First-principles data

compound & system & method & remark & ¹¹⁵In C_Q [MHz] \\
\hline
low-density amorphous InGaZnO$_4$ (5.53 g/cm³) & In atom (bonded to 5 O; 3.08 Å from the defect) at an O vacancy (charge +2; the missing O was bonded to 3 In and 1 Ga; nearest metals Ga at 2.1 Å, In at 2.4 Å, In at 2.4 Å, In at 2.6 Å and In at 3.1 Å) & LAK on r²SCAN geometries & such values missed their lab check, which had only other elements; a learned potential made the glass & -213 \\